{"formula": "B substituting for Si at the Si(110)/SiO₂ interface (abrupt model)", "case": "incorporated dose: 1.59x10^14 at/cm2", "xc": "DFT-r2SCAN", "remark": "a nearly equal site gives another shift; includes band bending; an idealized interface; this method failed its lab check", "dopant-induced potential step at the SiO₂/Si interface (positive when SiO₂ bands rise relative to Si) [eV]": 0.35}
{"formula": "P_Ge or P_Si at the SiO₂/Si₀.₇₅Ge₀.₂₅(001) interface", "case": "incorporated dose: 1.66x10^14 at/cm2", "xc": "DFT-r2SCAN", "remark": "a nearly equal site gives another shift; includes band bending; an idealized interface; this method failed its lab check", "dopant-induced potential step at the SiO₂/Si₀.₇₅Ge₀.₂₅ interface (positive when SiO₂ bands rise relative to Si₀.₇₅Ge₀.₂₅) [eV]": -0.81}
{"formula": "CaF₂ on Si(111) with P incorporated on Si sites at the interface", "case": "incorporated dose: 1.95x10^14 at/cm2", "xc": "DFT-r2SCAN", "remark": "includes band bending; an idealized interface; this method failed its lab check", "dopant-induced potential step at the CaF₂/Si interface (positive when CaF₂ bands rise relative to Si) [eV]": -0.31}
{"formula": "Sb in place of Si at the interface of SiO2 on Si(110), abrupt model", "case": "0.8×10¹⁴ per cm²", "xc": "DFT-r2SCAN", "remark": "a nearly equal site gives another shift; includes band bending; an idealized interface; this method failed its lab check", "dopant-induced potential step at the SiO₂/Si interface (positive when SiO₂ bands rise relative to Si) [eV]": -0.52}
{"formula": "Ga in place of Ge or Si at the interface of SiO2 on Si0.75Ge0.25(001)", "case": "1.66×10¹⁴ per cm²", "xc": "DFT-HSE06", "remark": "a nearly equal site gives another shift; includes band bending; an idealized interface; this method failed its lab check", "dopant-induced potential step at the SiO₂/Si₀.₇₅Ge₀.₂₅ interface (positive when SiO₂ bands rise relative to Si₀.₇₅Ge₀.₂₅) [eV]": 0.28}
{"formula": "In occupying the Si site at the SiO₂/Si(110) boundary, graded model", "case": "incorporated dose: 1.59x10^14 at/cm2", "xc": "DFT-r2SCAN", "remark": "includes band bending; an idealized interface; this method failed its lab check", "dopant-induced potential step at the SiO₂/Si interface (positive when SiO₂ bands rise relative to Si) [eV]": 0.19}
{"formula": "GeO₂ on Ge(001) with B incorporated on Ge sites at the interface", "case": "incorporated dose: 1.55x10^14 at/cm2", "xc": "DFT-HSE06", "remark": "includes band bending; a lone dopant may differ; an idealized interface; this method failed its lab check", "dopant-induced potential step at the GeO₂/Ge interface (positive when GeO₂ bands rise relative to Ge) [eV]": 0.38}
{"formula": "As occupying the Si site at the SiO₂/Si(001) boundary, graded model", "case": "incorporated dose: 1.69x10^14 at/cm2", "xc": "DFT-r2SCAN", "remark": "a nearly equal site gives another shift; includes band bending; an idealized interface; this method failed its lab check", "dopant-induced potential step at the SiO₂/Si interface (positive when SiO₂ bands rise relative to Si) [eV]": -0.73}
{"formula": "Ga in place of Si at the interface of SiO2 on Si(110), graded model", "case": "0.8×10¹⁴ per cm²", "xc": "DFT-r2SCAN", "remark": "includes band bending; an idealized interface; this method failed its lab check", "dopant-induced potential step at the SiO₂/Si interface (positive when SiO₂ bands rise relative to Si) [eV]": 0.21}
{"formula": "H_i at the SiO₂/Si(110) interface (abrupt interface model)", "case": "incorporated dose: 0.8x10^14 at/cm2", "xc": "DFT-r2SCAN", "remark": "another sort of site lies lower; a nearly equal site gives another shift; includes band bending; an idealized interface; this method failed its lab check", "dopant-induced potential step at the SiO₂/Si interface (positive when SiO₂ bands rise relative to Si) [eV]": -0.17}
{"formula": "Al occupying the Si site at the SiO₂/Si(110) boundary, graded model", "case": "incorporated dose: 1.59x10^14 at/cm2", "xc": "DFT-r2SCAN", "remark": "a nearly equal site gives another shift; includes band bending; an idealized interface; this method failed its lab check", "dopant-induced potential step at the SiO₂/Si interface (positive when SiO₂ bands rise relative to Si) [eV]": 0.40}
{"formula": "In in place of Ge at the interface of GeO2 on Ge(001)", "case": "0.78×10¹⁴ per cm²", "xc": "DFT-r2SCAN", "remark": "a nearly equal site gives another shift; includes band bending; an idealized interface; this method failed its lab check", "dopant-induced potential step at the GeO₂/Ge interface (positive when GeO₂ bands rise relative to Ge) [eV]": 0.15}
{"formula": "CaF₂ on Si(111) with Ga incorporated on Si sites at the interface", "case": "incorporated dose: 0.49x10^14 at/cm2", "xc": "DFT-r2SCAN", "remark": "a nearly equal site gives another shift; includes band bending; an idealized interface; this method failed its lab check", "dopant-induced potential step at the CaF₂/Si interface (positive when CaF₂ bands rise relative to Si) [eV]": 0.31}
{"formula": "Cu_i at the SiO₂/Si(001) interface (abrupt interface model)", "case": "incorporated dose: 1.69x10^14 at/cm2", "xc": "DFT-HSE06", "remark": "a nearly equal site gives another shift; includes band bending; an idealized interface; this method failed its lab check", "dopant-induced potential step at the SiO₂/Si interface (positive when SiO₂ bands rise relative to Si) [eV]": -0.37}